| Formula | Symmetry | Theory | Alloy formation enthalpy from the Pmm2 parent compounds In3AlSb4 and In3AlAs4 [meV per atom] |
|---|---|---|---|
| ordered In0.75Al0.25Sb0.5As0.5 | Pmm2, no. 25 | MACE-MPA-0 (machine-learned potential) | 21.83 |